- As₂Se₃ (amorphous), one H2O molecule: transition-state theory on PBE0-D3(BJ) on r²SCAN+rVV10 geometries (remark: not checked against measurements; a learned potential made the glass; may hold only below about 10^3 Pa; uncertain by an order of magnitude or more; a real film may be far more permeable; in some cells one of the path's saddles is unconfirmed, so the barrier may be too low, or a lower path may be missing) log10 of the permeability coefficient in mol/(m·s·Pa) at infinite dilution and 25 °C, median over 5 simulation cells -20.0
- amorphous 2:1:3 indium-gallium-zinc oxide, O atom (neighbours Ga at 1.92 Å (which has 5 O), In at 2.06 Å (5 O), In at 2.19 Å (5 O); 2.34 Å from the defect) at interstitial H (charge -1; as H on metal; nearest metals Zn at 1.6 Å, In at 1.9 Å, Zn at 2.4 Å, Zn at 2.5 Å and Ga at 2.9 Å): HSE06 on r²SCAN geometries (remark: such values missed their lab check; a learned potential made the glass; usually not the lowest form at this charge) ¹⁷O quadrupolar coupling constant C_Q 6.08 MHz, η (EFG) 0.35
- Ga vacancy near the pseudomorphic Al₀.₂₅Ga₀.₇₅N/GaN(0001) interface, 1.0 Å into the GaN from interface 1, the Ga face, (0001), of GaN against Al0.25Ga0.75N, at a site bonded to 4 N: HISS (remark: one site in one model; a metastable level in HSE06; the defect moves or rebonds away from this site; the same calculation in HSE06 missed its lab check) Fermi level position above the GaN VBM where the stable charge state changes between +3 and +2 1.41 eV
- reaction NbBr₅* + H* → NbBr₄* + HBr* on Si-terminated NbSi₂(101̄2) precovered with 9.8 H per nm², 1.53 nm² cell: harmonic transition-state theory on rev-vdW-DF2 (remark: this method missed its lab check on clean surfaces' barriers; the surface itself rearranges; the layer rearranges into a higher form than its reference, and a lower one may exist; it may split as it lands; the barrier may be too high, as the path starts above the reactants' lowest state; the saddle has no imaginary mode on a rigid slab; may be too fast, as any rise to the separated fragments isn't counted) log10(kf/s⁻¹) at 200 °C, per site at unit coverages -4.9, log10(kf/s⁻¹) at 300 °C, per site at unit coverages -1.5, log10(kf/s⁻¹) at 400 °C, per site at unit coverages 0.8
- amorphous HfO₂ with 6.7 OH per 100 Å², then with 1.7 OH per 100 Å² replaced by Cl, recoil ejection of Cl from the surface, kick along the outward normal to the Cl atom, which has 2 Cl-Hf bonds to the surface and lies 2.32 Å below the highest atom, 1.19 nm² cell at 0 K: r²SCAN molecular dynamics (remark: not checked against measurements; a learned potential made the glass) estimated outward translational energy of the desorbed Cl atom after a recoil of 7.236 eV 0.49 eV, estimated outward translational energy of the desorbed Cl atom after a recoil of 8.37 eV 1.64 eV
- single Sn adatom on one-layer MoTe₂, unreacted with the surface: HSE06+D3(BJ)//r²SCAN+rVV10 (remark: the same calculation in r2SCAN+rVV10 missed its lab check) atomic binding energy to the surface, referenced to the atom in vacuum (positive if bound) 1.44 eV
- zinc blende GaN co-doped with 12.5% Sr and 12.5% Ge on the cation sites, stress-free, one quasi-random Ga36Sr6Ge6N48 cell: HSE06 on r²SCAN+rVV10 geometries (remark: not checked against measurements) relative energy (wurtzite phase = 0) 9.7 meV per formula unit
- β-Si3N4 [P63/m], B on Si's site next to Mg on Si's site, charge 0, spin 1/2, about C1 symmetry, nucleus: Mg with 4 N at 1.90 to 2.06 Å, part of the defect, 2.06 Å from the atom with the most spin: HSE06 e²qQ/h for ²⁵Mg 17.3 MHz, quadrupole asymmetry parameter 0.26, N↑ − N↓ in the atom's Voronoi cell 0.003 electrons, atomic s spin population ρs (PAW sphere) -0.001 electrons, d-orbital spin population in the atom's PAW sphere 0.002 electrons